{"compound": "amorphous SiO2 with 4.1×10¹⁴ OH/cm²", "system": "reaction toluidine → C7H8N* + H* (by N-H scission, opening one of the surface's Si-O bonds; toluidine = p-toluidine), supercell area of 1.45 nm²", "method": "rev-vdW-DF2//r²SCAN+rVV10", "remark": "r2SCAN+rVV10 missed its lab check on barriers; one patch of a glass that a learned potential made; the slab has a lower form", "activation barrier (from the adsorbed state) [eV]": 1.41, "transition-state energy (relative to the separated reactants) [eV]": 0.31}
{"compound": "clean Si(001)-2×1", "system": "reaction Si3H8(g) → SiH(SiH3)2* + H* (dissociative adsorption) at neighbouring atoms of two dimers in one row (bare Si and bare Si), 2.36 nm² cell", "method": "r²SCAN+rVV10", "remark": "this method missed its lab check on barriers; a barrierless path may exist; a state with two lone dangling bonds may have a lower, spin-polarized form", "activation barrier (from the adsorbed state) [eV]": 0.42, "transition-state energy (relative to the separated reactants) [eV]": -0.33, "reverse barrier [eV]": 2.26, "overall barrier (largest rise from any state to a later one) [eV]": 0.42}